Within SevenNet-0 (machine-learned potential), BiAl3O6 in R3 (remark: without LO-TO splitting) is found to have a top zone-centre optical mode of 730 1/cm.
Within DFT-PBEsol, ScIn3N4 in Pm-3m (-3% biaxial strain in the (001) plane) (remark: without LO-TO splitting) is found to have a top zone-centre optical mode of 563 1/cm.
1T-tantalum(IV) selenide ((0001)-plane biaxial strain: -2.25%, cell clamped out of plane) was studied in rev-vdW-DF2 (remark: without LO-TO splitting), where its top zone-centre optical mode equals 269 1/cm.
Within PET-MAD-S 1.6 (machine-learned potential), orthorhombic V3GeTe5Se in No. 42 (remark: without LO-TO splitting) is found to have a top zone-centre optical mode of 271 1/cm.